Calculated properties

| compound | space group | system | method | result |
|---|---|---|---|---|
| α-Co2Si | - | (110)-oriented surface, 4.4 Å thick film | r²SCAN | net moment 0.89 μB/atom |
| orthorhombic Cd2SnO4 | Pbam | Sc substituting for Sn, substituted fraction x = 1/4 | GGA-PBEsol | net spin moment of the cell 0.998 μB; largest spin moment on one atom 0.122 μB |
| LaIr2B2N | I4/mmm | P substituting for N, 1 in 5 | HSE | density of states within about 0.4 eV of the Fermi level 0.095 states/eV per atom |
| CaCdPH | P63mc | - | r²SCAN+D3(BJ)-ATM | computed band gap 1.48 eV |